Calculated properties

| compound | case | functional | remark | average length of the bonds undergoing the stretching vibration [Å] |
|---|---|---|---|---|
| (101) surface of α-cristobalite SiO2 with 4.9 Q³ silanols/nm² | band of the O-H stretch of hydrogen-bonded OH bonded to Si (the higher in wavenumber of 2 such; one mode per cell) at the reacting site after the step O-MoCl4* + H2O → O-MoCl3(OH)* + HCl (earlier: MoCl5 binds at O-H and loses Cl as HCl), simulation cell of 1.6 nm² | rev-vdW-DF2 | the product may have lower forms | 0.982 |